First-principles data

| Formula | Space group | Case | Method | Remark | Result |
|---|---|---|---|---|---|
| 2H-aluminum nitride | - | hydrogen interstitial defect next to a magnesium-for-aluminum substitution (H$_{\mathrm{i}}$–Mg$_{\mathrm{Al}}$), net spin moment: 0 μB for charge 0, 1 μB for charge -1, metastable defect configuration for charge -1 | HSE | one charge is never the lowest (negative U); one vibration describes it poorly; from an extrapolated curve; such barriers missed their lab check, and real ones can be far lower | classical thermal barrier for electron capture from the 1D configuration-coordinate model, starting charge state 0 0.58 eV; electron capture barrier from Marcus theory (initial charge state 0) 0.52 eV; E$_b$ (Marcus), hole capture, q = -1 0.41 eV |
| ordered Hf$_{0.5}$Zr$_{0.5}$O$_2$ | No. 7 | hafnium vacancy (V$_{\mathrm{Hf}}$), spin-polarized, total moment 1 μB at charge state -3 and 0 μB at charge state -4 | r²SCAN | one charge is never the lowest (negative U); the carrier changes its orbital on the way; the host also self-traps holes; from an extrapolated curve; such barriers missed their lab check, and real ones can be far lower | classical hole-capture energy barrier from the crossing of the configuration-coordinate curves, initial charge -4 0.02 eV |
| wurtzite GaN | P63mc | F on N's site next to S on N's site, net spin 0 μB at charge +3 and 1 μB at charge +2, in a metastable form at charge +3 | HSE | one charge is never the lowest (negative U); the pair isn't bound at some charges; one vibration describes it poorly; such barriers missed their lab check, and real ones can be far lower | classical hole-capture energy barrier from the crossing of the configuration-coordinate curves, initial charge +2 0.10 eV |
| diamond cubic silicon | - | substitutional platinum impurity next to a substitutional bismuth impurity (Pt$_{\mathrm{Si}}$–Bi$_{\mathrm{Si}}$), net spin moment: 1 μB for charge 0, 0 μB for charge -1, metastable defect configuration for charge -1 | HSE | the spin is unsure; from an extrapolated curve; such barriers missed their lab check, and real ones can be far lower | classical thermal barrier for electron capture from the 1D configuration-coordinate model, starting charge state 0 0.15 eV; classical hole-capture energy barrier from the crossing of the configuration-coordinate curves, initial charge -1 2.30 eV |
| zinc-blende GaP | F-43m | Ir on Ga's site, net spin 1 μB at charge +1 and 0 μB at charge 0 | HISS | the spin is unsure; a lower electronic state was found; from an extrapolated curve; such barriers missed their lab check, and real ones can be far lower | classical hole-capture energy barrier from the crossing of the configuration-coordinate curves, initial charge 0 0.24 eV |
| IGZO | No. 10 | tungsten-for-indium substitution next to antisite gallium on the zinc sublattice (W$_{\mathrm{In}}$–Ga$_{\mathrm{Zn}}$), cations ordered, In site, first shell of 6 O with mean distance 2.19 Å, m$_{tot}$ = 1 μB at q = +3 and 2 μB at q = +2 | r²SCAN | the pair isn't bound at some charges; from an extrapolated curve; such barriers missed their lab check, and real ones can be far lower | classical thermal barrier for electron capture from the 1D configuration-coordinate model, starting charge state +3 0.08 eV; electron capture barrier from Marcus theory (initial charge state +3) 0.09 eV; E$_b$ (Marcus), hole capture, q = +2 0.17 eV |
| β-gallium oxide | - | selenium-for-oxygen substitution (Se$_{\mathrm{O}}$), oxygen site having 3 gallium neighbours, mean distance 1.91 Å, excess of spin-up over spin-down worth 1 μB at charge +1 and 0 μB at charge 0 | DD-r²SCAN | one charge is never the lowest (negative U); the host also self-traps holes; from an extrapolated curve; such barriers missed their lab check, and real ones can be far lower | classical hole-capture energy barrier from the crossing of the configuration-coordinate curves, initial charge 0 0.39 eV |
| m-zirconia | - | palladium-for-zirconium substitution (Pd$_{\mathrm{Zr}}$), spin-polarized, total moment 0 μB at charge state 0 and 1 μB at charge state -1 | DD-r²SCAN | from an extrapolated curve; such barriers missed their lab check, and real ones can be far lower | classical thermal barrier for electron capture from the 1D configuration-coordinate model, starting charge state 0 1.09 eV |
| rutile titanium dioxide | No. 136 | nickel-for-titanium substitution (Ni$_{\mathrm{Ti}}$), spin-polarized, total moment 2 μB at charge state +2 and 1 μB at charge state +1 | HISS | the same atoms are lower as another defect; the spin is unsure; one charge is never the lowest (negative U); depends on the cell's size; from an extrapolated curve; such barriers missed their lab check, and real ones can be far lower | classical thermal barrier for electron capture from the 1D configuration-coordinate model, starting charge state +2 1.25 eV |
| monoclinic hafnium oxide | No. 14 | hydrogen interstitial defect next to a barium-for-hafnium substitution (H$_{\mathrm{i}}$–Ba$_{\mathrm{Hf}}$), spin-polarized, total moment 1 μB at charge state -2 and 0 μB at charge state -3 | DD-r²SCAN | one charge is never the lowest (negative U); from an extrapolated curve; such barriers missed their lab check, and real ones can be far lower | classical thermal barrier for electron capture from the 1D configuration-coordinate model, starting charge state -2 0.23 eV |
| 4H-silicon carbide | - | vanadium-for-silicon substitution next to a scandium-for-silicon substitution, kk configuration on Si sites, total magnetic moment 0 μ_B for q = 0 and 1 μ_B for q = -1, metastable configuration for q = 0 | r²SCAN | such barriers missed their lab check, and real ones can be far lower | classical thermal barrier for electron capture from the 1D configuration-coordinate model, starting charge state 0 0.57 eV; electron capture barrier from Marcus theory (initial charge state 0) 0.54 eV; classical hole-capture energy barrier from the crossing of the configuration-coordinate curves, initial charge -1 1.15 eV; E$_b$ (Marcus), hole capture, q = -1 1.06 eV |
| alpha-alumina | No. 167 | arsenic-for-oxygen substitution (As$_{\mathrm{O}}$), spin-polarized, total moment 0 μB at charge state +1 and 1 μB at charge state 0 | r²SCAN | a lower electronic state was found; one vibration describes it poorly; such barriers missed their lab check, and real ones can be far lower | classical thermal barrier for electron capture from the 1D configuration-coordinate model, starting charge state +1 0.59 eV; electron capture barrier from Marcus theory (initial charge state +1) 0.65 eV |
| zinc blende gallium arsenide | - | hydrogen interstitial defect next to a sulfur-for-arsenic substitution (H$_{\mathrm{i}}$–S$_{\mathrm{As}}$), net spin moment: 0 μB for charge +2, 1 μB for charge +1, metastable defect configuration for charge +1 | HSE | one charge is never the lowest (negative U); the pair isn't bound at some charges; from an extrapolated curve; such barriers missed their lab check, and real ones can be far lower | classical thermal barrier for electron capture from the 1D configuration-coordinate model, starting charge state +2 0.01 eV |
| c-indium oxide | - | indium vacancy next to a fluorine-for-oxygen substitution (V$_{\mathrm{In}}$–F$_{\mathrm{O}}$), indium site having 6 oxygen neighbours, mean distance 2.19 Å, excess of spin-up over spin-down worth 2 μB at charge +2 and 1 μB at charge +1 | HSE | the same atoms are lower as another defect; the carrier changes its orbital on the way; the host also self-traps holes; from an extrapolated curve; such barriers missed their lab check, and real ones can be far lower | classical hole-capture energy barrier from the crossing of the configuration-coordinate curves, initial charge +1 0.04 eV |
| β-silicon nitride | No. 176 | oxygen interstitial defect next to a phosphorus-for-silicon substitution (O$_{\mathrm{i}}$–P$_{\mathrm{Si}}$), net spin moment: 0 μB for charge +1, 1 μB for charge 0, metastable defect configuration for charge 0 | r²SCAN | the pair isn't bound at some charges; the carrier changes its orbital on the way; from an extrapolated curve; such barriers missed their lab check, and real ones can be far lower | classical thermal barrier for electron capture from the 1D configuration-coordinate model, starting charge state +1 0.01 eV |
| rutile germanium dioxide | - | silver-for-germanium substitution (Ag$_{\mathrm{Ge}}$), spin-polarized, total moment 2 μB at charge state -1 and 1 μB at charge state -2 | DD-r²SCAN | from an extrapolated curve; such barriers missed their lab check, and real ones can be far lower | classical thermal barrier for electron capture from the 1D configuration-coordinate model, starting charge state -1 0.07 eV |